First-principles data

## Al4Se3Te3 in P2/m, +0.5% biaxial strain in the (001) plane
PBE+D3(BJ) results
mean density of states in a window of roughly ±0.2 eV centred on E$_F$: 0.188 states/eV per atom
energy difference ΔE with respect to the unstrained lattice: 0.439 meV atom⁻¹
mean in-plane stress σ$_∥$ (positive = tensile): 0.648 GPa